First-principles data

[LAK with a full core hole on r²SCAN geometries] InGaZnO4 quenched into the amorphous state at 3 K ps⁻¹, O atom (neighbours Zn at 1.91 Å (which has 4 O), Zn at 1.97 Å (4 O), In at 2.08 Å (5 O), In at 2.56 Å (6 O)), quenched structure 2, no defects, broadening of 1 eV, energy axis shifted so the ZnO peak matches experiment (remark: such values missed their lab check; a learned potential made the glass): leading-edge position of the O K-edge XAS at σ_abs = 0.25 Mb = 531.30 eV, O K-edge absorption centroid position in the 528–548 eV window = 538.64 eV, X-ray absorption peak energy E_p (O K edge, 1st of 3 peaks) = 533.1 eV, energy of the 2nd of 3 maxima in the oxygen K-edge X-ray absorption spectrum = 538.3 eV, photon energy at the 3rd of 3 O K-edge absorption maxima = 541.6 eV